When Ru3NbTa2GeSi2 in No. 38 is calculated with DFT (PBEsol) (remark: doubtful: the cell and its end members may not have kept one structure), the ΔE_mix vs. P-62m Ta3Ru3GeSi2 and P-62m Nb3Ru3GeSi2 is -1.278 meV/atom.